Calculated properties

Task: estimate the rev-vdW-DF2 result for the reaction Ru(EtCp)(dmpd)* → Ru(dmpd)* + (EtCp)* on Ru(10-15) precovered with 11.8 H per nm² (1.69 nm² cell, dmpd: 2,4-dimethylpentadienyl) (remark: this method missed its lab check on clean surfaces' barriers; the barrier may be far too high, as the path may not begin at the reactant's lowest pose; DFT didn't follow the whole path; the clean surface's value is doubtful).
Answer: coverage-induced shift of the transition-state energy from its clean-surface value, both relative to the gas phase 3.14 eV

Task: estimate the r²SCAN with HSE06 band edges result for Co on Nb's site in ferroelectric LiNbO3 (R3c) (remark: less sure for a partly filled d or f shell; a charge may not be stable; the host's gap is unsure; this method missed its lab check).
Answer: (0/+1) donor level above the valence band 1.60 eV, (0/+1) donor level below the conduction band 3.43 eV, (−1/0) acceptor level above the valence band 1.81 eV and (−1/0) acceptor level below the conduction band 3.22 eV

Task: estimate the hybrid DFT (HSE06) result for Co on Ti's site in tetragonal SrTiO3 (I4/mcm) (charge +1, spin 1, about C1 symmetry, nucleus: O with 1 Ti at 1.88 Å, 1 Co at 1.99 Å and 3 Sr at 2.68 to 2.77 Å, 1.99 Å from the atom with the most spin) (remark: a lower, rearranged state exists; some of the distortion may be the host's own).
Answer: smallest-magnitude principal value of the ¹⁷O hyperfine tensor -5.46 MHz, oxygen-17 hyperfine interaction tensor eigenvalue with the middle absolute value -6.80 MHz, ¹⁷O A-tensor eigenvalue of largest magnitude -7.27 MHz and core-polarization contribution to the ¹⁷O isotropic hyperfine coupling constant -1.28 MHz

Q: What does HISS give for O-deficient site (V_O) with added N close to the a-Al2O3/a-InGaZnO4 interface (2.4 Å into the a-InGaZnO4 from interface 1) (remark: one site in one model; one charge is only metastable; the glass itself may hold the carrier; the defect moves or rebonds away from this site; includes a wider rearrangement of the stack; its depth differs with its charge; the same calculation in HSE06 missed its lab check)?
A: The Et − Ev (+4/+3), a-InGaZnO4 is 3.97 eV.

Task: estimate the r²SCAN+rVV10 result for Na/Pt(100) (single adatom) (remark: this method missed its lab check on metal adatoms).
Answer: atomic adsorption energy with respect to the isolated atom (negative means binding) -3.344 eV

Task: estimate the HSE06 on r²SCAN geometries result for Si-site Ga impurity at the basal 90° Shockley partial dislocation with C core in carborundum (#186) (4H polytype, Burgers vector 1/3⟨1-100⟩, line along ⟨11-20⟩, glide plane (0001), core structure: glide set, with the single-period reconstruction, one defect per 12.3 Å of line) (remark: the same calculation in r2SCAN missed its lab check in Si).
Answer: segregation energy to the dislocation for charge state -1, sign chosen so that positive means attraction 0.50 eV and segregation energy to the dislocation for charge state 0, sign chosen so that positive means attraction 1.07 eV

Q: What does PBEsol (partly with r²SCAN force constants) + T-matrix and Boltzmann transport give for a substitutional Pd impurity at the Ga site (Pd_Ga) in beta-gallium sesquioxide (#12) (octahedral Ga position, defect charge +1, N_defect = 1 x 10^20 cm^-3, carrier scattering of phonons omitted) (remark: the same calculation in r2SCAN missed its lab check on dopants that give free carriers; the defect's scattering is probably a little low; the longest shear waves are probably too slow)?
A: The avg. phonon-defect scattering rate (ΔIFC only, f = 1 THz) is 0.17 ns⁻¹.

Q: What does rev-vdW-DF2 give for the transition-state structure for S diffusing into the Nb(110) slab (S coverage 1.6 atoms/nm², between the most stable surface site and the most stable subsurface site up to 2.15 Å deep)?
A: The height h of S above the top atoms of the bare surface is -0.05 Å, the S–Nb nearest-neighbour distance is 2.34 Å and the Bader effective charge of S is -1.25 e.

Q: What does optB88-vdW//rev-vdW-DF2 give for the reaction AlBr2* → AlBr* + Br* on Al-terminated D023-ZrAl3(110) (remark: the same calculation in rev-vdW-DF2 missed its lab check)?
A: The transition-state energy relative to the adsorbed reactant is 0.23 eV.

Task: estimate the optB88-vdW//rev-vdW-DF2 result for the reaction I2* → 2 I* on Ru/Si-terminated CsCl-type RuSi(110) (remark: the same calculation in rev-vdW-DF2 missed its lab check; no saddle, as the path falls straight to the products; a reactant or product has no intact minimum).
Answer: Ea,app along the proposed path (gas-phase reactant as reference) -1.22 eV

Q: What does transition-state theory on r²SCAN+rVV10 give for an individual Ta adatom on Au(111) at +1.5% (tensile) in-plane biaxial strain (remark: not checked against measurements; the adatom is metastable, as it's lower once it enters or rearranges the surface; the prefactor is assumed, and may be tenfold off)?
A: The hopping rate per path in the easiest direction at 25 °C is 2.3e+10 s⁻¹, the hopping rate per path in the easiest direction at 100 °C is 8.8e+10 s⁻¹ and the hopping rate per path in the easiest direction at 250 °C is 4.5e+11 s⁻¹.

Q: What does r²SCAN+rVV10//rev-vdW-DF2 give for SiH3CH3* → SiH2CH3* + H* on NiSi(111) (Ni/Si-terminated) with 1.9 nm⁻² of preadsorbed N,N'-dimethylacetamidinate (1.54 nm² cell, Me-amd: N,N'-dimethylacetamidinate) (remark: the same calculation in rev-vdW-DF2 missed its lab check on clean surfaces' barriers; the search may have missed a lower arrangement of the layer; the clean surface's cell may differ in width; it binds differently on the clean surface)?
A: The coverage-induced shift of the transition-state energy from its clean-surface value, both relative to the gas phase is 0.37 eV.